DFT results

| formula | symmetry | system | functional | remark | result |
|---|---|---|---|---|---|
| CoNi3Cu2Sn2 | Fmmm, #69 | under 3 GPa pressure | HISS | - | computed band-gap energy 0.0 eV |
| Ag4SiGeSe6 | Cm | - | AM05 | doubtful: it includes the strain energy of another functional's geometry | formation energy per atom -0.2 eV/atom |
| FrOsF6 | R-3m | - | GGA-PBEsol | doubtful | electron effective mass m* 5.33 mₑ |
| Li2NaInCl6 | R3, #146 | - | r²SCAN | doubtful | hole conductivity effective mass (directional harmonic mean) 2.658 mₑ |
| Mg3Hf2ZrO9 | Cmmm | - | GGA-PBEsol | - | lowest zone-center optical phonon frequency (negative if imaginary) -283.8 cm-1 |
| Si3CN4 | Pm, #6 | - | PBEsol+D3 | - | hole conductivity effective mass (directional harmonic mean) 0.564 mₑ |
| MgIn2GeO6 | R-3, #148 | - | BLYP | - | hole conductivity effective mass (directional harmonic mean) 1.830 mₑ |
| A15 Nb3Ge | Pm-3n, #223 | uniaxial strain ∥ [110]: +1.5% | HSE | - | N(E) within ~0.2 eV of E_F 0.824 states/eV per atom; strain-induced change in total energy -3.291 meV per atom; uniaxial stress (tension positive) 2.515 GPa |
| PtInSi | F-43m, #216 | - | GGA-PBEsol | - | V/N 19 A^3/atom |
| ordered In0.4Al0.4Ga0.2P0.8As0.2 | Imm2, #44 | - | LDA | doubtful: it includes the strain energy of another functional's geometry | formation energy per atom -0.4 eV/atom |
| BaSn2O3 | C2/c, #15 | sheared by +1.5% between the [001] and [010] axes | r²SCAN | without LO-TO splitting | ω_max(Γ) 636 cm-1 |
| BeCd4Se5 | I-4, #82 | under 2 GPa pressure | r²SCAN | without LO-TO splitting | ω_max(Γ) 463 cm-1 |
| CdGaSbSe | R3m | - | r²SCAN | without LO-TO splitting | ω_max(Γ) 222 cm-1 |
| Na2La2SSe3 | P3m1 | - | GGA-PBEsol | - | formation energy per atom -1.7 eV/atom |
| NbAs2 | C2/m, #12 | biaxial ε_∥ = +1.5%, (001) plane | r²SCANh+SOC | - | strain-induced change in total energy 7.573 meV per atom; mean biaxial stress (tension positive) 4.580 GPa |
| ZrAl2Ga | P4/mmm, #123 | lattice parameters set to ZrZn2Ga values | BEEF-vdW | - | N(E) within ~0.2 eV of E_F 0.443 states/eV per atom; average electron speed at the Fermi level 7.193 10⁵ m/s |
| NaBaLaWO6 | F-43m | - | BLYP | doubtful: it includes the strain energy of another functional's geometry | formation energy per atom -2.7 eV/atom |
| Na3TeO3F3 | R3 | at 6 GPa | HSE | - | computed direct band gap 5.007 eV |
| Sr2P2O7 | C2/m, #12 | sheared by +1.12% between the [001] and [010] axes | r²SCAN | - | mean NN distance 1.701 Å; minimum distance from P to its nearest neighbors 1.517 Å; first-shell P bond distance (max.) 1.607 Å |
| Pb2LaNbO6 | I4/m, #87 | - | r²SCAN+rVV10 | - | V/N 15 A^3/atom |
| CsAgPo | P4/nmm, #129 | - | PET-MAD-S 1.6 (machine-learned potential) | - | bulk modulus B 19 GPa |
| Cd5HgS4Se2 | P-3m1, #164 | - | HISS | - | V/N 21 A^3/atom |
| ScSbS | P4/nmm, #129 | - | WC | - | N(E) within ~0.2 eV of E_F 0.407 states/eV per atom |
| SrZn2SnGe | I4mm, #107 | - | PET-OMAD-S (machine-learned potential) | - | V/N 22 A^3/atom |